DFT results

HSE06 run on Cd2HgTe3, (010)-oriented slab, ~14 Å thick ({110} of the parent cubic lattice), outermost Te replaced by S finished: ionization potential = 5.64 eV
r2SCAN run on SbSe2, isolated sheet finished: ionization potential = 5.24 eV
r²SCAN+rVV10 run on BeZn3Se4 [R3m], (11-20) surface, 7.8 Å film finished: ionization potential = 6.07 eV
r2SCAN run on TiSn4S5Se5, neutral vacant Se site (Va_Se) (site 4 of 5) in a sheet, 30 atoms per supercell finished: ionization potential = 6.07 eV
sX-LDA run on ordered In0.5Al0.5P0.75As0.25 [P3m1], (11-20) facet, t_film = 10.1 Å finished: ionization potential = 5.82 eV
HISS run on Mg2C3 (magnesium sesquicarbide) [Pnnm], (001) facet, t_film = 5.6 Å finished: ionization potential = 3.95 eV
PBEsol run on ordered Ge0.75Si0.25 [Pmc21], (010) facet, H-terminated 6.9 Å slab finished: ionization potential = 4.48 eV
HSE06 run on Na2PdSe2 [Cmc21], (100) facet, t_film = 3.7 Å finished: ionization potential = 4.58 eV